Simulation summary

Crystal  Case  Functional  Remark  Result
amorphous multicomponent oxide with In, Ga and Zn cations in a mole ratio of 1:4:1  O atom (bonded to 3 Ga and 1 Zn; 2.84 Å from the defect) at interstitial H (charge +1; as a hydroxyl; nearest metals Zn at 2.5 Å, Ga at 2.6 Å, In at 2.6 Å, Ga at 2.8 Å and Ga at 2.8 Å)  HSE06 on r²SCAN geometries  such values missed their lab check; a learned potential made the glass; includes a lasting rearrangement of the glass  C_Q(¹⁷O) 2.11 MHz
amorphous Ga-Zn oxide (Ga:Zn = 5:1)  O atom (bonded to 3 Ga; 3.76 Å from the defect) at interstitial H (charge -1; as a hydroxyl; nearest metals Ga at 2.4 Å, Ga at 2.6 Å, Zn at 2.7 Å, Ga at 3.0 Å and Ga at 3.2 Å)  LAK on r²SCAN geometries  such values missed their lab check; a learned potential made the glass; metals trap two of the electrons; includes a lasting rearrangement of the glass  C_Q(¹⁷O) -4.89 MHz
amorphous multicomponent oxide with In, Ga and Zn cations in a mole ratio of 4:1:1  O atom (bonded to 3 In and 1 Zn; 3.42 Å from the defect) at an O vacancy with one H 2.6 Å away (charge -1; as H on metal; the missing O was bonded to 3 In and 1 Zn; the metals nearest to the vacant site are Ga at 1.7 Å, In at 1.7 Å, In at 2.5 Å, In at 2.9 Å and Zn at 3.2 Å)  r2SCAN  such values missed their lab check; a learned potential made the glass; metals trap two of the electrons, and in HSE06 such forms are almost never as stable as charge +1  C_Q(¹⁷O) 2.19 MHz; η_Q 0.82
amorphous In-Zn oxide (In:Zn = 5:1)  O atom (bonded to 3 In; 2.54 Å from the defect) at an O vacancy holding two H (charge +2; as one H on metal and a hydroxyl; the missing O was bonded to 3 In; nearest metals In at 1.9 Å, In at 2.2 Å, In at 2.7 Å, In at 3.1 Å and In at 3.3 Å)  HSE06 on r²SCAN geometries  such values missed their lab check; a learned potential made the glass  C_Q(¹⁷O) 3.26 MHz
amorphous multicomponent oxide with In, Ga and Zn cations in a mole ratio of 3:2:1  O atom (bonded to 1 In and 2 Zn at 1.89 to 2.06 Å), melt-quench model no. 3, without defects  HSE06 on r²SCAN geometries  such values missed their lab check; a learned potential made the glass  C_Q(¹⁷O) 6.48 MHz
amorphous multicomponent oxide with In, Ga and Zn cations in a mole ratio of 1:2:1  O atom (bonded to 1 In, 1 Ga and 1 Zn at 1.84 to 2.05 Å), melt-quench model no. 6, without defects  r2SCAN  such values missed their lab check; a learned potential made the glass  C_Q(¹⁷O) 5.32 MHz; η_Q 0.55
amorphous In-Zn oxide (In:Zn = 1:2)  O atom (bonded to 1 In and 3 Zn; 3.80 Å from the defect) at interstitial H (charge -1; as a hydroxyl; nearest metals Zn at 2.4 Å, In at 2.5 Å, Zn at 2.6 Å, In at 2.7 Å and Zn at 2.7 Å)  HSE06 on r²SCAN geometries  such values missed their lab check; a learned potential made the glass; it may ionize in a larger cell; metals trap two of the electrons, and in HSE06 such forms are almost never as stable as charge +1  C_Q(¹⁷O) 1.41 MHz
non-crystalline In-Zn oxide of metal composition In:Zn = 1:5  O atom (bonded to 1 In and 3 Zn; 3.78 Å from the defect) at interstitial H (charge +1; as a hydroxyl; nearest metals Zn at 2.3 Å, Zn at 2.3 Å, Zn at 2.6 Å, Zn at 2.6 Å and Zn at 2.7 Å)  HSE06 on r²SCAN geometries  such values missed their lab check; a learned potential made the glass  C_Q(¹⁷O) 2.12 MHz
amorphous InGaZnO4  O atom (bonded to 1 In, 1 Ga and 2 Zn; 3.10 Å from the defect) at an O vacancy holding one H (charge -1; as H on metal; the missing O was bonded to 2 In, 1 Ga and 1 Zn; nearest metals In at 1.8 Å, Zn at 1.9 Å, Ga at 2.3 Å, In at 2.6 Å and Zn at 3.0 Å)  HSE06 on r²SCAN geometries  such values missed their lab check; a learned potential made the glass; it may ionize in a larger cell; metals trap two of the electrons, and in HSE06 such forms are almost never as stable as charge +1; the sign means little, as η is near 1  C_Q(¹⁷O) -2.28 MHz
amorphous In-Zn oxide (In:Zn = 2:1)  O atom (bonded to 3 In; 2.74 Å from the defect) at an O vacancy with one H 2.5 Å away (charge -1; as H on metal; the missing O was bonded to 4 In; the metals nearest to the vacant site are In at 1.6 Å, In at 1.9 Å, In at 2.4 Å, In at 2.6 Å and Zn at 3.6 Å)  r2SCAN  such values missed their lab check; a learned potential made the glass; it may ionize in a larger cell; metals trap two of the electrons, and in HSE06 such forms are almost never as stable as charge +1; the sign means little, as η is near 1  C_Q(¹⁷O) 3.94 MHz; η_Q 1
amorphous multicomponent oxide with In, Ga and Zn cations in a mole ratio of 2:3:1  O atom (bonded to 2 In and 1 Ga; 2.67 Å from the defect) at an O vacancy (charge +2; the missing O was bonded to 4 In; nearest metals In at 2.2 Å, In at 2.4 Å, In at 2.6 Å, Ga at 2.7 Å and In at 2.8 Å)  HSE06 on r²SCAN geometries  such values missed their lab check; a learned potential made the glass  C_Q(¹⁷O) 5.81 MHz
amorphous multicomponent oxide with In, Ga and Zn cations in a mole ratio of 1:1:4  O atom (bonded to 1 In and 3 Zn; 3.54 Å from the defect) at an O vacancy (charge +2; the missing O was bonded to 1 Ga and 3 Zn; nearest metals Ga at 1.8 Å, Zn at 2.0 Å, Zn at 2.3 Å, Zn at 2.5 Å and Ga at 2.9 Å)  LAK on r²SCAN geometries  such values missed their lab check; a learned potential made the glass  C_Q(¹⁷O) -1.31 MHz
amorphous In-Ga-Zn oxide (In:Ga:Zn = 2:1:3)  O atom (bonded to 2 Ga and 1 Zn; 3.94 Å from the defect) at an O vacancy holding one H (charge -1; as H on metal; the missing O was bonded to 2 In and 2 Zn; nearest metals Zn at 1.5 Å, In at 1.7 Å, Zn at 2.1 Å, In at 2.5 Å and In at 3.5 Å)  LAK on r²SCAN geometries  such values missed their lab check; a learned potential made the glass; it may ionize in a larger cell; metals trap two of the electrons, and in HSE06 such forms are almost never as stable as charge +1  C_Q(¹⁷O) 4.93 MHz
amorphous Ga-Zn oxide (Ga:Zn = 2:1)  O atom (bonded to 1 Ga and 3 Zn; 3.35 Å from the defect) at interstitial H (charge -1; as H on metal; nearest metals Ga at 1.6 Å, Zn at 2.5 Å, Zn at 3.0 Å, Zn at 3.1 Å and Zn at 3.2 Å)  HSE06 on r²SCAN geometries  such values missed their lab check; a learned potential made the glass; usually not the lowest form at this charge  C_Q(¹⁷O) 2.59 MHz
amorphous In-Ga-Zn oxide (In:Ga:Zn = 1:3:6)  O atom (bonded to 1 In, 1 Ga and 2 Zn; 2.68 Å from the defect) at an O vacancy with one H 2.3 Å away (charge -1; as H on metal; the missing O was bonded to 1 Ga and 3 Zn; the metals nearest to the vacant site are Ga at 1.5 Å, Zn at 1.7 Å, Zn at 1.7 Å, Zn at 2.6 Å and In at 3.4 Å)  HSE06 on r²SCAN geometries  such values missed their lab check; a learned potential made the glass; metals trap two of the electrons, and in HSE06 such forms are almost never as stable as charge +1; the sign means little, as η is near 1  C_Q(¹⁷O) -3.03 MHz
amorphous In-Ga oxide (In:Ga = 2:1)  O atom (bonded to 4 In; 3.55 Å from the defect) at an O vacancy (charge +2; the missing O was bonded to 2 In and 1 Ga; nearest metals Ga at 1.9 Å, In at 2.5 Å, In at 2.8 Å, In at 3.2 Å and In at 3.6 Å)  r2SCAN  such values missed their lab check; a learned potential made the glass; includes a lasting rearrangement of the glass  C_Q(¹⁷O) -2.00 MHz; η_Q 0.73
amorphous multicomponent oxide with In, Ga and Zn cations in a mole ratio of 3:1:1  O atom (bonded to 2 In and 2 Zn at 1.95 to 2.22 Å), melt-quench model no. 7, without defects  r2SCAN  such values missed their lab check; a learned potential made the glass; the sign means little, as η is near 1  C_Q(¹⁷O) -2.47 MHz; η_Q 0.91
amorphous multicomponent oxide with In, Ga and Zn cations in a mole ratio of 3:1:2  O atom (neighbours Ga at 1.92 Å (which has 5 O), Zn at 2.07 Å (4 O), In at 2.12 Å (4 O), Zn at 2.25 Å (5 O); 3.31 Å from the defect) at an O vacancy (charge 0; the missing O was bonded to 3 In; nearest metals In at 1.9 Å, In at 1.9 Å, In at 2.3 Å, Zn at 3.5 Å and Zn at 3.5 Å)  HSE06 on r²SCAN geometries  such values missed their lab check; a learned potential made the glass; the sign means little, as η is near 1  C_Q(¹⁷O) 3.51 MHz; η_Q 0.90
non-crystalline Ga-Zn oxide of metal composition Ga:Zn = 1:1  O atom (bonded to 2 Ga and 1 Zn; 2.63 Å from the defect) at an O vacancy holding one H (charge -1; as H on metal; the missing O was bonded to 2 Ga and 1 Zn; nearest metals Ga at 1.4 Å, Ga at 2.0 Å, Zn at 2.0 Å, Ga at 3.3 Å and Ga at 3.5 Å)  r2SCAN  such values missed their lab check; a learned potential made the glass; metals trap two of the electrons; includes a lasting rearrangement of the glass  C_Q(¹⁷O) 5.65 MHz; η_Q 0.15
non-crystalline Ga-Zn oxide of metal composition Ga:Zn = 1:2  O atom (bonded to 2 Ga and 1 Zn; 3.05 Å from the defect) at interstitial H (charge +1; as a hydroxyl; nearest metals Ga at 2.3 Å, Zn at 2.4 Å, Ga at 2.4 Å, Ga at 2.6 Å and Zn at 2.7 Å)  HSE06 on r²SCAN geometries  such values missed their lab check; a learned potential made the glass; the sign means little, as η is near 1  C_Q(¹⁷O) 5.33 MHz
In₂O₃ in the amorphous phase  O atom (bonded to 4 In; to 3 In without the defect; 2.75 Å from the defect) at an O vacancy holding two H (charge 0; as two H on metals; the missing O was bonded to 4 In; nearest metals In at 2.0 Å, In at 2.2 Å, In at 2.3 Å, In at 2.4 Å and In at 3.3 Å)  LAK on r²SCAN geometries  such values missed their lab check; a learned potential made the glass  C_Q(¹⁷O) 3.24 MHz
non-crystalline In-Zn oxide of metal composition In:Zn = 1:1  O atom (bonded to 2 In and 2 Zn; 2.70 Å from the defect) (the lower in coupling of 2 such) at an O vacancy with one H 4.6 Å away (charge -1; as H on metal; the missing O was bonded to 3 In and 1 Zn; the metals nearest to the vacant site are In at 1.7 Å, In at 2.3 Å, In at 2.5 Å, In at 2.5 Å and Zn at 3.5 Å)  r2SCAN  such values missed their lab check; a learned potential made the glass; it may ionize in a larger cell; metals trap two of the electrons, and in HSE06 such forms are almost never as stable as charge +1  C_Q(¹⁷O) -1.99 MHz; η_Q 0.67
non-crystalline In-Ga oxide of metal composition In:Ga = 1:5  O atom (neighbours Ga at 1.87 Å (which has 4 O), Ga at 1.88 Å (5 O), Ga at 1.90 Å (3 O); 2.64 Å from the defect) at interstitial H (charge -1; as H on metal; nearest metals Ga at 1.5 Å, Ga at 3.0 Å, Ga at 3.0 Å, Ga at 3.2 Å and Ga at 3.3 Å)  r2SCAN  such values missed their lab check; a learned potential made the glass; usually not the lowest form at this charge  C_Q(¹⁷O) 5.62 MHz; η_Q 0.30
non-crystalline In-Ga oxide of metal composition In:Ga = 1:2  O atom (bonded to 2 Ga; 3.37 Å from the defect) at interstitial H (charge -1; as H on metal; nearest metals Ga at 1.8 Å, In at 2.1 Å, In at 2.4 Å, In at 3.3 Å and Ga at 3.5 Å)  LAK on r²SCAN geometries  such values missed their lab check; a learned potential made the glass; usually not the lowest form at this charge; includes a lasting rearrangement of the glass; the sign means little, as η is near 1  C_Q(¹⁷O) -4.57 MHz
amorphous multicomponent oxide with In, Ga and Zn cations in a mole ratio of 2:1:1  O atom (bonded to 4 In; 3.37 Å from the defect) at an O vacancy (charge +2; the missing O was bonded to 1 In, 2 Ga and 1 Zn; nearest metals In at 1.9 Å, Ga at 2.2 Å, Zn at 2.2 Å, Ga at 2.3 Å and Zn at 2.9 Å)  LAK on r²SCAN geometries  such values missed their lab check; a learned potential made the glass; the sign means little, as η is near 1  C_Q(¹⁷O) -1.60 MHz
non-crystalline In-Ga oxide of metal composition In:Ga = 3:1  O atom (bonded to 3 In at 2.02 to 2.26 Å), melt-quench model no. 6, without defects  HSE06 on r²SCAN geometries  such values missed their lab check; a learned potential made the glass  C_Q(¹⁷O) 5.63 MHz
amorphous multicomponent oxide with In, Ga and Zn cations in a mole ratio of 1:3:2  O atom (bonded to 1 In, 1 Ga and 1 Zn; 2.93 Å from the defect) at an O vacancy holding one H (charge +1; as H on metal; the missing O was bonded to 2 In, 1 Ga and 1 Zn; nearest metals In at 2.0 Å, Zn at 2.1 Å, In at 2.4 Å, Ga at 3.0 Å and Ga at 3.3 Å)  HSE06 on r²SCAN geometries  such values missed their lab check; a learned potential made the glass  C_Q(¹⁷O) 3.10 MHz
amorphous multicomponent oxide with In, Ga and Zn cations in a mole ratio of 10:1:1  O atom (bonded to 4 In at 2.11 to 2.46 Å), melt-quench model no. 7, without defects  r2SCAN  such values missed their lab check; a learned potential made the glass  C_Q(¹⁷O) 1.73 MHz; η_Q 0.62